With r2SCAN, we obtain for the BaYPt2(110) surface (P4/mmm) (5.0 Å thick) a work function φ of 2.46 eV. With LDA, we obtain for the (10-10) surface of Pd2AuAgSn4 (P-3m1) (10.8 Å film) a work function φ of 4.30 eV. With HSE06, we obtain for a (110) film of NbPd2 (about 9 Å thick, with Ti for the outermost Nb) a work function φ of 4.31 eV. With HSE06, we obtain for the ZrNi2In5(100) surface (I4/mmm) (6.5 Å thick) a work function φ of 4.25 eV. Calculations on a two-dimensional structure of HfSnS2Te2 (P2/m) (1-layer-thick film) with r²SCAN+D3(BJ) (remark: doubtful) yield a work function φ of 5.45 eV. Calculations on the ZrMo2B4(010) surface (Immm) (8.2 Å thick) with PBEsol yield a work function φ of 4.53 eV. Calculations on the Ti2Ni2Sn(100) surface (P4_2/mnm) (6.7 Å thick) with PBEsol yield a work function φ of 3.99 eV. Calculations on a thin (101)-oriented layer of TiBi2 (thickness ~9 Å, Sb replacing the outermost Bi atoms) with r2SCAN yield a work function φ of 4.17 eV. Calculations on the Mg5In6Al(001) surface (Immm) (6.8 Å thick) with PBEsol yield a work function φ of 3.98 eV. Calculations on the ZrTi2Ni9(0001) surface (R-3m) (18.7 Å thick) with LDA yield a work function φ of 5.19 eV. With r2SCAN, we obtain for the TiCrMnAl(110) surface (F-43m) (8.4 Å thick) (remark: doubtful) a work function φ of 4.40 eV. Calculations on the Pd2Au2Bi(100) surface (P4/mbm) (10.8 Å thick) with HSE06 yield a work function φ of 4.78 eV.